DFT results

## a-SiO$_{2}$ with 4.1 surface OH sites per nm², band of the O-H stretch of hydrogen-bonded OH bonded to Si (the higher in wavenumber of 2 such; one mode per cell) at the reacting site before the step O-H* + Si(nPr)(OMe)3 → O-Si(OMe)3* + C3H8, in-plane cell area of 1.5 nm²
rev-vdW-DF2 results
remark: one small patch, and a learned potential made the glass
d$_{avg}$ of the bonds involved in the stretching mode: 0.985 angstrom